First-principles data

Within r2SCAN with semicore states, a Zn atom (bonded to 4 O at 1.92 to 2.19 Å) in InGaZnO₄ quenched into the amorphous state at 270 K ps⁻¹ (defect-free, melt-quenched sample 3) (remark: such values missed their lab check; a learned potential made the glass) is found to have a ⁶⁷Zn quadrupolar coupling constant C_Q of 29.4 MHz.

Within r²SCAN, a Zn atom (bonded to 4 O; 3.49 Å from the defect) at an O vacancy holding two H (charge +2; as one H on metal and a hydroxyl; the missing O was bonded to 2 In and 2 Ga; nearest metals Ga at 1.8 Å, Ga at 2.2 Å, In at 2.4 Å, In at 2.5 Å and Zn at 3.5 Å) in amorphous In-Ga-Zn oxide (In:Ga:Zn = 4:2:3) (remark: such values missed their lab check; a learned potential made the glass) is found to have a ⁶⁷Zn quadrupolar coupling constant C_Q of 18.5 MHz and an EFG asymmetry parameter η of 0.88.

A Zn atom (bonded to 4 O; 3.45 Å from the defect) at an O vacancy holding one H (charge -1; as H on metal; the missing O was bonded to 2 In, 1 Ga and 1 Zn; nearest metals In at 2.0 Å, Zn at 2.0 Å, Ga at 2.5 Å, In at 2.6 Å and Zn at 3.1 Å) in amorphous In-Ga-Zn oxide (In:Ga:Zn = 1:3:6) was studied in HSE06 on r2SCAN geometries (remark: such values missed their lab check; a learned potential made the glass; the structure isn't a minimum in HSE06; metals trap two of the electrons, and in HSE06 such forms are almost never as stable as charge +1; includes a lasting rearrangement of the glass), where its ⁶⁷Zn quadrupolar coupling constant C_Q equals 51.9 MHz.

Within HSE06 on r2SCAN geometries, a Zn atom (bonded to 5 O at 2.00 to 2.19 Å) in amorphous indium gallium zinc oxide with an atomic ratio of In:Ga:Zn = 3:1:2 (defect-free, melt-quenched sample 4) (remark: such values missed their lab check; a learned potential made the glass) is found to have a ⁶⁷Zn quadrupolar coupling constant C_Q of 13.7 MHz.

A Zn atom (bonded to 4 O at 1.97 to 2.01 Å) in amorphous indium gallium zinc oxide with an atomic ratio of In:Ga:Zn = 5:1:3 (defect-free, melt-quenched sample 2) was studied in HSE06 on r2SCAN geometries (remark: such values missed their lab check; a learned potential made the glass), where its ⁶⁷Zn quadrupolar coupling constant C_Q equals 20.2 MHz.

Within r2SCAN with semicore states, a Zn atom (bonded to 4 O at 1.95 to 2.03 Å) in amorphous indium gallium zinc oxide with an atomic ratio of In:Ga:Zn = 2:1:1 (defect-free, melt-quenched sample 4) (remark: such values missed their lab check; a learned potential made the glass) is found to have a ⁶⁷Zn quadrupolar coupling constant C_Q of -20.4 MHz.

A Zn atom (bonded to 4 O; 3.48 Å from the defect) at an O vacancy holding one H (charge -1; as H on metal; the missing O was bonded to 3 Ga; nearest metals Ga at 1.5 Å, Ga at 1.7 Å, Ga at 2.1 Å, Ga at 3.2 Å and Ga at 3.4 Å) in amorphous oxide of Ga and Zn in the atomic ratio 5:1 was studied in HSE06 on r2SCAN geometries (remark: such values missed their lab check; a learned potential made the glass; metals trap two of the electrons, and in HSE06 such forms are almost never as stable as charge +1), where its ⁶⁷Zn quadrupolar coupling constant C_Q equals 18.6 MHz.

A Zn atom (with a share of the trapped electrons; neighbours O at 1.99, 2.02 and 2.29 Å; nearest metal Ga at 2.51 Å; 1.57 Å from the defect) at an O vacancy (charge 0; the missing O was bonded to 2 Ga and 1 Zn; nearest metals Zn at 1.6 Å, Ga at 1.6 Å, Ga at 2.7 Å, Zn at 3.7 Å and Ga at 3.7 Å) in amorphous oxide of Ga and Zn in the atomic ratio 1:1 was studied in r²SCAN (remark: such values missed their lab check; a learned potential made the glass), where its ⁶⁷Zn quadrupolar coupling constant C_Q equals 19.9 MHz and its EFG asymmetry parameter η equals 0.59.

A Zn atom (bonded to 4 O at 1.95 to 2.15 Å) in amorphous indium gallium zinc oxide with an atomic ratio of In:Ga:Zn = 3:1:1 (defect-free, melt-quenched sample 4) was studied in HSE06 on r2SCAN geometries (remark: such values missed their lab check; a learned potential made the glass), where its ⁶⁷Zn quadrupolar coupling constant C_Q equals 27.3 MHz.

A Zn atom (bonded to 4 O at 1.95 to 2.07 Å) in amorphous oxide of In and Zn in the atomic ratio 1:1 (defect-free, melt-quenched sample 2) was studied in LAK on r2SCAN geometries (remark: such values missed their lab check; a learned potential made the glass; the sign means little, as η is near 1), where its ⁶⁷Zn quadrupolar coupling constant C_Q equals 17.5 MHz.

Within LAK on r2SCAN geometries, a Zn atom (bonded to 4 O at 1.89 to 2.19 Å) in amorphous indium gallium zinc oxide with an atomic ratio of In:Ga:Zn = 1:1:4 (defect-free, melt-quenched sample 3) (remark: such values missed their lab check; a learned potential made the glass; the sign means little, as η is near 1) is found to have a ⁶⁷Zn quadrupolar coupling constant C_Q of 16.1 MHz.

A Zn atom (neighbours O at 1.91, 1.97 and 2.08 Å; H at 1.61 Å; nearest metal Zn at 3.03 Å; 1.61 Å from the defect) at an O vacancy holding one H (charge -1; as H on metal; the missing O was bonded to 2 In and 1 Zn; nearest metals Zn at 1.8 Å, In at 2.1 Å, In at 2.3 Å, In at 3.3 Å and In at 3.4 Å) in amorphous indium gallium zinc oxide with an atomic ratio of In:Ga:Zn = 2:1:3 was studied in LAK on r2SCAN geometries (remark: such values missed their lab check; a learned potential made the glass; metals trap two of the electrons, and in HSE06 such forms are almost never as stable as charge +1; includes a lasting rearrangement of the glass; the sign means little, as η is near 1), where its ⁶⁷Zn quadrupolar coupling constant C_Q equals 26.1 MHz and its EFG asymmetry parameter η equals 0.87.